First-principles data

gaseous Hf(allyl)(NMe2)3⁻, doublet, anion of: (allyl)tris(dimethylamido)hafnium by ωB97X-D3(BJ) -> net Hirshfeld charge on the Hf atom 0.64 e, Hirshfeld charge of the allyl group -0.61 e, algebraically smallest sum of Hirshfeld atomic charges over one N(CH₃)₂ ligand -0.36 e, most positive Hirshfeld (stockholder) charge on a coordinated N(CH₃)₂ group -0.31 e, Hirshfeld spin density on Hf 0.28, Hirshfeld spin (nα − nβ) on the allyl ligand 0.63
P-4m2 phase of GaAlAs2 with sulfur substituted for 3.12% of its arsenic atoms (6.8×10²⁰ dopants per cm³), atomically ordered alloy, neutral dopants on a regular lattice, r2SCAN cell of the dopant-free crystal, SOC off by TASK on r2SCAN geometries (remark: not checked against measurements; the sampled k-points may miss some valleys) -> Fermi energy measured from the bottom of the conduction band 0.463 eV
TiN(111) with a complete O layer at the next N layer's sites and H on 1/3 of the O, reaction O-H* + WF6 → O-WF5* + HF (first ligand exchange), A = 0.93 nm² per surface cell by transition-state theory on RPBE//r2SCAN+rVV10 (remark: r2SCAN+rVV10 missed its lab check on barriers) -> log10 of the gas-surface reaction rate in s⁻¹ per free site at a reactant gas pressure of 1 Torr and 100 °C -13.4, log10 of the gas-surface reaction rate in s⁻¹ per free site at a reactant gas pressure of 1 Torr and 200 °C -10.3, log10 of the gas-surface reaction rate in s⁻¹ per free site at a reactant gas pressure of 1 Torr and 300 °C -8.2, log10 of the gas-surface reaction rate in s⁻¹ per free site at a reactant gas pressure of 1 Torr and 400 °C -6.7, log₁₀ of the first-order rate constant for reaction from the adsorbed state, in s⁻¹, at 100 °C -5.5, log₁₀ of the first-order rate constant for reaction from the adsorbed state, in s⁻¹, at 200 °C -1.9
clean Co(0001) surface, surface Co atom (bonded to 9 Co, and to O of the adsorbate; 0.1 Å above the adsorbate-free surface's top heavy atom) beside reacted WOCl4 (split into Cl3OW (on Co) and Cl (on Co)), coverage 1.19 × 10¹⁴ cm⁻² by r2SCAN+rVV10 (remark: other products may be lower) -> minimum bond distance r_min(Co–Co) 2.41 Å, longest Co–Co bond length 2.56 Å, Co–O bond length to the adsorbate 2.05 Å
CHCHCH on Rh(100) by optB88-vdW//rev-vdW-DF2 (remark: the same calculation in rev-vdW-DF2 missed its lab check) -> ΔEf [CH4(g)/H2(g) reference] 2.23 eV
α-BeO, Sc-on-Be substitution (Sc_Be) by r2SCAN with HSE06 band edges (remark: less sure for a partly filled d or f shell; an unsure finite-size correction; a charge may not be stable; the host's gap may be too narrow; this method missed its lab check) -> (2-/3-) charge transition level above the VBM 9.03 eV, (2-/3-) charge transition level below the CBM 0.54 eV
Pt(CH3)2(CO)* fragmentation step giving Pt(CH3)2* + CO* on an Pt(111) slab by rev-vdW-DF2 (remark: this method missed its lab check) -> Ea from the adsorbed reactant 0.25 eV
bare Ti(0001) surface, ordered monolayer of the phosphonic acid C10H6F17O3P (R-PO(OH)2 → RPO3H* + ½ H2, R = 1H,1H,2H,2H-perfluorodecyl), grafting density 3.37 molecules/nm², 1 per simulation cell by rev-vdW-DF2 (remark: this kind of calculation missed its lab check; r2SCAN+rVV10's magnetism here may be an artefact; such changes were mostly too negative; a packing with broken molecules is lower, so the layer may not last; without spin, though the layer may be magnetic) -> ΔWF upon coating -1.10 eV
bare Si(100), with buckled dimers (p(2×2)), one impact of a neutral 25 eV Br atom, incident along the normal, aimed at a point 0.1 Å from the highest Si atom, on a line that passes 0.10 Å from Si at the top and 1.82 Å from Si 1.4 Å below the top, slab at 0 K, depths below the host's highest atom, negative above it by r2SCAN molecular dynamics (remark: one trajectory, not a mean) -> kinetic energy of the target slab 66.2 fs into the simulation 13.29 eV, kinetic energy of the target slab 102.8 fs into the simulation 9.51 eV, kinetic energy of the target slab 210.7 fs into the simulation 9.46 eV, kinetic energy of the target slab 314 fs into the simulation 7.42 eV, kinetic energy of the target slab 395 fs into the simulation 6.59 eV
the reaction CC(O)O* → CO2* + C* on Ru(10-15) precovered with 14.8 O per nm², 1.35 nm² cell by harmonic transition-state theory on rev-vdW-DF2 (remark: this method missed its lab check on clean surfaces' barriers; the surface itself rearranges; the layer rearranges into a higher form than its reference, and a lower one may exist; the search may have missed a lower arrangement of the layer) -> log10(k_rev/s⁻¹) at 300 °C, per site at unit coverages -6.6
the reaction Co(CH3NC(CH3)NCH2)* → Co* + CH3NC(CH3)NCH2* on Co/Si-terminated CoSi2(110) by harmonic transition-state theory on optB88-vdW//rev-vdW-DF2 (remark: the same calculation in rev-vdW-DF2 missed its lab check on barriers; an earlier saddle may be higher) -> log10 k_fwd (s⁻¹) at 200 °C 9.9, log10 k_fwd (s⁻¹) at 300 °C 10.5, log10 k_fwd (s⁻¹) at 400 °C 10.9, log10(k_rev/s⁻¹) at 300 °C, per site at unit coverages 4.0
substrate-free (001) film of beta-Ga2O3 (C2/m) made up of 4 cationic layers, indices in the a, b, c = 12.2, 3.0, 5.8 Å setting, adsorbate-free by r2SCAN+rVV10 (remark: not checked against measurements; it may have no barrier to the lower form; only metastable) -> ΔE above the lowest-energy configuration found for the same film 145 meV per cation
amorphous gallium-zinc oxide (2:1 Ga:Zn), Ga atom (bonded to 4 O at 1.81 to 1.91 Å) (the lower in coupling of 2 such), pristine structure from quench run 7 by r2SCAN meta-GGA (remark: such values missed their lab check; a learned potential made the glass) -> quadrupole interaction constant C_Q of the ⁷¹Ga nucleus -21.6 MHz, asymmetry parameter η of the electric field gradient tensor 0.79
AlN, B-on-Al substitution next to a Hf-on-Al substitution (B_Al–Hf_Al), charge 0, spin 1/2, about C1 symmetry, nucleus: Al with 4 N at 1.88 to 1.95 Å, 2.87 Å from the atom with the most spin by HSE06 hybrid DFT (remark: the isotropic part lacks core polarization) -> ²⁷Al isotropic hyperfine coupling constant 4.13 MHz, ²⁷Al anisotropic hyperfine constant b (A∥ = a + 2b) 5.43 MHz
NbP (I4_1md, tetragonal), freestanding 1.71-nm-diameter nanowire oriented along the [100] direction, 48 atoms/cell, cell formula Nb24P24 by PBEsol on rescaled r2SCAN geometries (remark: another spin state competes) -> density of states at the Fermi level 0.628 states/(eV atom)
OH-covered bixbyite In2O3(111), bridging OH site density 3.4 per nm², reaction OH* + tBuOH → OtBu* + H2O (surface group's replacement), A = 1.78 nm² per surface cell by ωB97M-V//r2SCAN+rVV10 (remark: not checked against measurements; the product isn't quite the equation's) -> overall reaction energy, from separated reactants to separated products -0.37 eV, reaction energy from separated reactants to adsorbed products, before desorption -0.96 eV, energy of desorption of the gaseous product 0.59 eV